Simulation summary

[rev-vdW-DF2] dissociation of adsorbed AlF₂ into adsorbed AlF and F on W(110): Al-F distance in the transition state (breaking bond) = 3.13 Å, magnitude of the transition state's imaginary frequency (rigid slab) = 10 cm-1, net Bader charge on the adsorbate in the transition state = -0.10 e, zero-point correction to the forward barrier = -0.02 eV
[rev-vdW-DF2] the reaction Al(CH3CH(CH2)CH3)F* → Al(CH3CH(CH2)CH3)* + F* on Al-terminated RuAl(100): Al-F distance in the transition state (breaking bond) = 3.76 Å, magnitude of the transition state's imaginary frequency (rigid slab) = 38 cm-1, net Bader charge on the adsorbate in the transition state = -1.34 e, zero-point correction to the forward barrier = -0.04 eV
[rev-vdW-DF2] AlFI* → AlI* + F* on Al/Co-terminated CoAl(110): Al-F distance in the transition state (breaking bond) = 2.69 Å, magnitude of the transition state's imaginary frequency (rigid slab) = 135 cm-1, net Bader charge on the adsorbate in the transition state = -0.06 e, zero-point correction to the forward barrier = -0.02 eV
[rev-vdW-DF2] dissociation of adsorbed AlH₂F into adsorbed AlH₂ and F on Ru(0001): Al-F distance in the transition state (breaking bond) = 2.76 Å, magnitude of the transition state's imaginary frequency (rigid slab) = 91 cm-1, net Bader charge on the adsorbate in the transition state = 0.11 e, zero-point correction to the forward barrier = -0.04 eV
[rev-vdW-DF2] dissociation of adsorbed AlF₃ into adsorbed AlF₂ and F on Mo(111): Al-F distance in the transition state (breaking bond) = 3.62 Å, magnitude of the transition state's imaginary frequency (rigid slab) = 70 cm-1, net Bader charge on the adsorbate in the transition state = -0.83 e, zero-point correction to the forward barrier = -0.03 eV
[rev-vdW-DF2] the reaction AlH(CH3)F* → AlH(CH3)* + F* on Al/Rh-terminated RhAl(110) (remark: the saddle has no imaginary mode on a rigid slab): Al-F distance in the transition state (breaking bond) = 3.17 Å, net Bader charge on the adsorbate in the transition state = -0.01 e, zero-point correction to the forward barrier = -0.03 eV
[rev-vdW-DF2] AlClF* → AlCl* + F* on Al/Ir-terminated IrAl(110): Al-F distance in the transition state (breaking bond) = 3.12 Å, magnitude of the transition state's imaginary frequency (rigid slab) = 29 cm-1, net Bader charge on the adsorbate in the transition state = 0.23 e, zero-point correction to the forward barrier = -0.03 eV
[rev-vdW-DF2] the reaction AlF2I* → AlFI* + F* on Al/Ni-terminated NiAl(110): Al-F distance in the transition state (breaking bond) = 3.04 Å, magnitude of the transition state's imaginary frequency (rigid slab) = 35 cm-1, net Bader charge on the adsorbate in the transition state = -0.66 e, zero-point correction to the forward barrier = -0.01 eV